Compound; Space group; Theory; Result
tetragonal Ta4Mo; I4/m; DFT-r2SCAN; "Ta 5d partial density of states at the Fermi level per eV per Ta atom 0.96; Mo 4d partial density of states at the Fermi level per eV per Mo atom 0.51"
tetragonal Mo4Al; I4/m; DFT-r2SCAN; "plasma frequency 3.98 eV; root mean square (RMS) electron velocity on the Fermi surface 4.16 ×10⁵ m/s; product of resistivity and mean free path 13.9 ×10⁻¹⁶ Ω m²; lowest Drude plasma frequency 3.89 eV; maximum plasma energy ħω_p 4.16 eV; ρ_0λ along the best axis 13.6 ×10⁻¹⁶ Ω m²"
hexagonal Sc10NiZn3; P6_3/mmc; DFT-r2SCAN; formation energy per atom -0.28 eV per atom
monoclinic BaBiZnF7; P2_1/c; DFT-r2SCAN; "d_NN(Zn–F) 1.92 Å; d_NN(Bi–F) 2.21 Å; d_NN(Ba–F) 2.66 Å"